We ran transition-state theory on HSE06-D3(BJ)//r²SCAN+rVV10 on the reaction [C2H5O]* + MoO2Cl2 → Cl* + [C2H5O]MoO2Cl at a full inhibitor layer of ethanol (bound by EtOH + OH* → C2H5O* + H2O; 3.4 per nm²), less one molecule per cell, on amorphous SiO2 with 4.1 OH per nm² (1.45 nm² cell, gas at 10 Pa) (remark: not checked against measurements; one patch of a glass that a learned potential made; the slab has a lower form; with estimated vibrations) and found that its common logarithm of the net per-site reaction rate in s⁻¹ at 250 °C, competition from other reactions ignored is -6.1, its common logarithm of the net per-site reaction rate in s⁻¹ at 400 °C, competition from other reactions ignored is -4.8 and its common logarithm of the net per-site reaction rate in s⁻¹ at 550 °C, competition from other reactions ignored is -4.0.